First-principles data

- Gd3BiO4I4 (space group Amm2): r2SCAN+rVV10 (remark: the magnetic order is undecided) maximum magnetic moment on an individual atom 6.86 μB, net magnetization 0.00 T, energy advantage of parallel spin alignment over the best alternative arrangement -3 meV per magnetic atom